Computed values

cubic double perovskite Ba$_{2}$ZnWO$_{6}$(111) slab, another cut
functional: DFT (r2SCAN)
remark: may be polar
γ$_{surf}$: 1.53 J m⁻²

SrRh$_{2}$O$_{4}$(100) slab in Pnma, orthorhombic
functional: DFT (r2SCAN)
remark: may be polar
γ$_{surf}$: 1.56 J m⁻²